Simulation summary

We ran HSE06 on a V_N^{0} center (site 4 of 8) in scandium gallium aluminum nitride (ScGaAl6N8) [Pm, no. 6] (cell size N_atoms = 32) (remark: doubtful) and found that its total spin magnetic moment of the cell is 0.000 Bohr magnetons and its maximum spin magnetic moment on a single atom is 0.000 Bohr magnetons.
We ran PBEsol on a V_Ta^{0} center in tantalum iridium oxide (TaIrO4) [C2/m, no. 12] (cell size N_atoms = 48) (remark: doubtful: the moment doesn't fit the electron count, so bands are partly filled on this k-mesh) and found that its total spin magnetic moment of the cell is 1.828 Bohr magnetons and its maximum spin magnetic moment on a single atom is 0.807 Bohr magnetons.